DFT results

YS, (001) film, about 11 Å thick
functional: DFT (PBEsol)
lattice parameter a: 3.858 Å
mean nearest-neighbour distance: 2.689 Å
z_max − z_min of the atomic positions: 8.550 Å

tetragonal Co2NiCu2 (space group I4mm, no. 107), (1 1 0) face, t_film = 3.5 Å
functional: DFT (PBEsol)
electronic density of states near the Fermi level (within about 0.2 eV): 1.065 states/eV per atom
spin polarization around the Fermi energy: -62.34 %
highest spin magnetic moment among all atomic sites: 1.845 μ_B

tetragonal ScZrZn2 (space group P4/mmm, no. 123), (1 1 0) face, t_film = 9.2 Å
functional: r2SCAN meta-GGA
workfunction: 3.9 eV

CdI2, Te_I in a sheet, 1/24 substitution
functional: DFT-LDA
total spin moment per cell: 1 μ_B
highest spin magnetic moment among all atomic sites: 0.434 μ_B

trigonal TaSn2S2Se4 (space group P3m1, no. 156), Se_S× (next to 3 Sn), 36-atom supercell
functional: r2SCAN+D3(BJ)
electronic density of states near the Fermi level (within about 0.4 eV): 0.237 states/eV per atom

trigonal TlMnAsI6 (space group P312, no. 149), (11-20) face, t_film = 7.3 Å
functional: GAM
net magnetization: 0.6 μB per atom

Nb5Cr (space group Cmmm), (010) surface, 13.4 Å film
functional: HSE06 hybrid DFT
workfunction: 4.6 eV

TaGeTe4, free-standing 2D crystal
functional: DFT-LDA
workfunction: 4.7 eV

tetragonal CoPt4Ni2Cu (space group P4mm, no. 99), Mn_Ni (site 2 of 2), dopant: Mn, 12.5%
functional: PBEsol+DMFT
maximum long-time d-shell magnetic moment in the paramagnetic phase: 3.434 μ_B
largest unscreened (instantaneous) d-shell local moment: 3.606 μ_B

tetragonal KHI2 (space group I4/mcm, no. 140)
functional: AM05
conduction-band effective mass: 0.31 m0

monoclinic K2CdGeSeS3 (space group Cm, no. 8)
functional: PBEsol+D3(BJ)
remark: doubtful: it includes the strain energy of another functional's geometry
mixing enthalpy with respect to I-42m K2CdGeSe4 and I-42m K2CdGeS4: 4.089 meV/atom

ScPtIn2 (space group C2/m), neutral Pt-on-In antisite (4-fold site), 32-atom cell, from the pure elements
functional: r2SCAN meta-GGA
ΔE_f: -0.3 eV